Formula	Space group	Theory	Remark	Result
hexagonal AuSn (10-11) on chalcopyrite CuInTe2 (001)	-	r²SCAN+rVV10 with HSE06 band edges	this method failed a lab check: a barrier's change between two metals on one substrate	n-SBH 0.715 eV; p-SBH 0.116 eV
Fm-3m BaF2(111) on P-6m2 GaSe(0001)	-	r²SCAN+rVV10 with HSE06 band edges	-	VBO (BaF2 − GaSe) -3.61 eV; CBO (BaF2 − GaSe) 3.44 eV
PrRh4Ga	P6/mmm	DFT (PBEsol)	-	bulk modulus 180 GPa
tetragonal MgF2 (101)/SnSe (100) (Pnma) interface, fit 2	-	r²SCAN+rVV10	-	work of separation (WoS) 0.270 J m-2; smallest cross-interface atomic separation 2.85 angstrom; interfacial dipole -0.349 eV
cubic PbF2 (110)/monoclinic SrBi2O4 (100) interface	-	r²SCAN+rVV10	-	work of separation (WoS) 0.399 J m-2; smallest cross-interface atomic separation 2.90 angstrom; interfacial dipole 0.502 eV
Y(0001) on YF3(010) (β-YF3 structure)	-	r²SCAN+rVV10	-	interfacial distance 2.00 angstrom
cubic SrTiO3 (100)/rhombohedral BaTiO3 (11-20) interface, fit 2	-	r²SCAN+rVV10	-	work of separation (WoS) 1.80 J m-2; smallest cross-interface atomic separation 1.86 angstrom; interfacial dipole 0.317 eV
cubic SrO (100) on cubic AlAs (110), fit 2	-	r²SCAN+rVV10 with HSE06 band edges	-	VBO (SrO − AlAs) -1.42 eV; CBO (SrO − AlAs) 1.38 eV
α-Co2Si (101)/tetragonal SnO2 (110) interface	-	r²SCAN+rVV10	this method failed a lab check: work of separation	work of separation (WoS) 2.09 J m-2
Ni(001) on Nb2O5(110) (B-type pentoxide structure)	-	r²SCAN+rVV10	-	interfacial distance 1.53 angstrom
tetragonal AgAlS2 (101) on orthorhombic perovskite BaTiO3 (010)	-	r²SCAN+rVV10 with HSE06 band edges	-	VBO (AgAlS2 − BaTiO3) 2.55 eV; CBO (AgAlS2 − BaTiO3) 2.23 eV
TiAl on CdS(0001)	-	r2SCAN meta-GGA	-	interfacial energy -0.423 J m-2
cubic PdCu3 (100)/rhombohedral NaN3 (01-12) interface	-	r²SCAN+rVV10	-	smallest cross-interface atomic separation 2.27 angstrom; interfacial dipole 1.76 eV
rutile-type RuO2 (110)/cubic VN (100) interface, fit 2	-	r²SCAN+rVV10	-	work of separation (WoS) 1.83 J m-2; smallest cross-interface atomic separation 1.78 angstrom; contact potential difference Φ(RuO2) − Φ(VN) 1.75 eV
Nb2CS2–1L-PtS2 interface	-	r²SCAN+rVV10	-	work per unit area to rigidly separate the interface 0.282 J m-2; interlayer distance 3.24 angstrom; WF of the contact 5.95 eV; vacuum level shift on adding the 2D layer -0.145 eV
AlScYLaO6	P4_2	r2SCAN meta-GGA	-	density 5.60 g/cm^3; energy relative to competing phases 43 meV per atom; cohesive energy of the solid 6.97 eV/atom
LaCoSi	P4/nmm	r2SCAN meta-GGA	-	energy released on reaction with solid Cu 0.08 eV per Cu atom; first-step copper uptake by weight of starting material 28.1 %
orthorhombic Pt2Ge3 (100) on orthorhombic AlGaN2 (010) [wurtzite (10-10)]	-	r²SCAN+rVV10 with HSE06 band edges	this method failed a lab check: a barrier's change between two metals on one substrate	n-SBH 1.98 eV; p-SBH 2.41 eV
hexagonal Be (0001)/hexagonal Al5C3N (0001) interface	-	r²SCAN+rVV10	-	smallest cross-interface atomic separation 1.83 angstrom; interfacial dipole 1.28 eV
B1 MgO (100)/rhombohedral RbSmO2 (0001) interface	-	r²SCAN+rVV10	-	work of separation (WoS) 0.124 J m-2; smallest cross-interface atomic separation 4.18 angstrom; interfacial dipole 0.257 eV
magnesium tetrafluoroborate	P4/nnc	r2SCAN meta-GGA	-	density 2.63 g/cm^3; energy relative to competing phases 49 meV per atom; cohesive energy of the solid 5.16 eV/atom
cubic SrO (100)/orthorhombic perovskite BaTiO3 (100) interface	-	r²SCAN+rVV10	-	work of separation (WoS) 1.15 J m-2; smallest cross-interface atomic separation 1.88 angstrom; interfacial dipole -2.61 eV
CsCl-type TbMg (100)/t-ZrO2 (100) interface	-	r²SCAN+rVV10	this method failed a lab check: work of separation	work of separation (WoS) 1.88 J m-2
cubic LiCl (100) on cubic antiperovskite Sr3BiN (100)	-	r²SCAN+rVV10 with HSE06 band edges	-	VBO (LiCl − Sr3BiN) -4.75 eV; CBO (LiCl − Sr3BiN) 2.42 eV